Calculated properties

Crystal & Space group & System & Method & Remark & Result \\
\hline
BaCaTi2O6 & P4/mmm & -0.75% biaxial strain in the (001) plane & DFT (PBE) & - & hole mass (harmonic mean over directions) 1.163 m_e \\
WMoSe4 & P-6m2 & +2% biaxial strain in the (0001) plane & DFT-LDA & - & hole mass (harmonic mean over directions) 0.778 m_e \\
TaBa$_2$ScO$_6$ & Pmm2, #25 & - & r²SCAN+rVV10 & doubtful & hole mass (harmonic mean over directions) 1.673 m_e \\
Zn$_2$CdMg$_3$S$_6$ & P3m1, #156 & lattice fixed to that of Mg$_3$CdZn$_2$Se$_6$ & DFT (PBE) & - & hole mass (harmonic mean over directions) 0.620 m_e \\
InBN$_2$ & P3m1, #156 & lattice fixed to that of GaBN$_2$ & DFT (PBEsol) & - & hole mass (harmonic mean over directions) 0.643 m_e \\
Sn$_3$SeO$_6$ & P$\bar{1}$, #2 & under biaxial strain of -0.8% in the (001) plane & rev-vdW-DF2 & doubtful & hole mass (harmonic mean over directions) 2.330 m_e \\
ZrSiC$_2$ & P6$_3$mc, #186 & - & DFT-LDA & - & hole mass (harmonic mean over directions) 0.696 m_e \\
Y$_2$ZnSe$_4$ & I$\bar{4}$2m, #121 & - & GLLB-SC & - & hole mass (harmonic mean over directions) 0.965 m_e \\
GaScO$_3$ & Cm, #8 & - & DFT-LDA & doubtful & hole mass (harmonic mean over directions) 1.978 m_e \\
Al$_3$GaAsSb$_3$ & Cm, #8 & under biaxial strain of +1% in the (100) plane & DFT-LDA & - & hole mass (harmonic mean over directions) 0.118 m_e; energy relative to the unstrained cell 2.165 meV/atom; mean in-plane stress, positive in tension 1.252 GPa \\
Al$_4$SbAs$_2$P & P$\bar{4}$2m, #111 & - & revPBE & - & hole mass (harmonic mean over directions) 0.230 m_e \\
Cd$_3$BeS$_2$Se$_2$ & P3m1, #156 & under biaxial strain of -0.5% in the (11$\bar{2}$0) plane & PW91 & - & hole mass (harmonic mean over directions) 0.372 m_e \\
Y2Ga2AlInN6 & P1 & +0.8% biaxial strain in the (001) plane & DFT (PBE) & - & hole mass (harmonic mean over directions) 1.562 m_e; energy relative to the unstrained cell 1.365 meV/atom; mean in-plane stress, positive in tension 1.952 GPa \\
Ga$_2$TeSe & - & ultrathin sheet & GLLB-SC & - & hole mass (harmonic mean over directions) 0.209 m_e \\
hexagonal dilithium peroxide & - & under biaxial strain of -0.75% in the (0001) plane & DFT (PBEsol) & doubtful & hole mass (harmonic mean over directions) 2.883 m_e \\
ZrTiO$_4$ (zirconium titanate) & P2$_1$2$_1$2, #18 & - & r2SCAN meta-GGA & doubtful & hole mass (harmonic mean over directions) 1.716 m_e \\
BaO$_2$ (barium dioxide) & Pnma, #62 & under 1.5 GPa pressure & r2SCAN meta-GGA & doubtful & hole mass (harmonic mean over directions) 2.488 m_e \\
Hf$_2$ScKO$_6$ & Pmm2, #25 & lattice fixed to that of KScTi$_2$O$_6$ & DFT (PBEsol) & doubtful & hole mass (harmonic mean over directions) 2.050 m_e \\
ZnCd$_2$MgTe$_4$ & Cm, #8 & - & DFT (PBEsol) & - & hole mass (harmonic mean over directions) 0.227 m_e \\
Sc2In2YN5 & R3m & - & DFT (PBEsol) & - & hole mass (harmonic mean over directions) 0.410 m_e \\
Ge4S2SeTe & Pm & - & DFT-LDA & - & hole mass (harmonic mean over directions) 0.214 m_e \\
Al$_2$AsSb & P3m1, #156 & - & PBE+D3(BJ) & - & hole mass (harmonic mean over directions) 0.236 m_e \\
Pd3P2S8 & P-3m1 & - & r2SCAN meta-GGA & - & hole mass (harmonic mean over directions) 1.230 m_e \\
Bi2FeAlO6 & R3, No. 146 & +2.4% biaxial strain in the (11-20) plane & revTPSS & doubtful & hole mass (harmonic mean over directions) 2.080 m_e \\